charge-compensated Gd-doped tetragonal Hf₀.₅Zr₀.₅O₂ (P42/nmc) with Gd on 12.5% of cation sites and vacancies on 3.12% of O sites (clamped to the polar phase's (001) plane at -2% biaxial strain, in its own lowest orientation, one quasi-random Hf14Zr14Gd4O62 cell) was studied in r2SCAN+rVV10 (remark: not checked against measurements; the tetragonal cell is distorted, and is tetragonal only on average; nearer to cubic than to tetragonal), where its mean high-frequency relative permittivity equals 4.82. Within rev-vdW-DF2, adsorbed layer of F atoms on N/Ti-terminated TiN(100) (1.07 nm² cell) (remark: not checked against measurements) is found to have an E_form per adsorbate (mean, 0.9 nm⁻², F₂(g) reference) of -4.34 eV, an E_form per adsorbate (mean, 3.7 nm⁻², F₂(g) reference) of -4.26 eV, an E_form per adsorbate (mean, 5.6 nm⁻², F₂(g) reference) of -4.19 eV, an E_form per adsorbate (mean, 7.5 nm⁻², F₂(g) reference) of -4.10 eV, an E_form per adsorbate (mean, 9.3 nm⁻², F₂(g) reference) of -4.04 eV and an E_form per adsorbate (mean, 11.2 nm⁻², F₂(g) reference) of -4.00 eV. Within r2SCAN+rVV10, a freestanding (001)-oriented tetragonal ZrO₂ (P42/nmc) thin film with a thickness of 6 cation layers (indexed on a 3.6 × 3.6 × 5.2 Å cell, with 1 × (O added as a peroxide) on each face per 26 Å² cell) (remark: not checked against measurements) is found to have an interlayer separation Δz between cation planes 1 and 2 (plane 1 at the surface, two-face average) of 2.600 Å, an interlayer separation Δz between cation planes 2 and 3 (plane 1 at the surface, two-face average) of 2.613 Å and an interlayer separation Δz between cation planes 3 and 4 (plane 1 at the surface, two-face average) of 2.608 Å. the reaction CH3CHC* → CH2CHC* + H* on Al-terminated RuAl(100) was studied in harmonic transition-state theory on optB88-vdW//rev-vdW-DF2 (remark: the same calculation in rev-vdW-DF2 missed its lab check on barriers), where its lg(k_fwd/s⁻¹) at 200 °C equals 0.1, its lg(k_fwd/s⁻¹) at 300 °C equals 2.2, its lg(k_fwd/s⁻¹) at 400 °C equals 3.7 and its log10 of the reverse reaction rate per site in s⁻¹ at unit coverages and 300 °C equals 0.2.